Simulation summary

When gaseous BH3(AsH3) (name: (arsine)trihydridoboron) is calculated with binary-encounter-Bethe (BEB) theory on Hartree-Fock orbitals with an ωB97M-V threshold (remark: not checked against measurements), the total EI cross section (12 eV) is 0.123 Å², the total EI cross section (15 eV) is 1.20 Å², the total EI cross section (20 eV) is 3.33 Å², the total EI cross section (30 eV) is 6.12 Å², the total EI cross section (50 eV) is 7.96 Å² and the total EI cross section (70 eV) is 8.09 Å².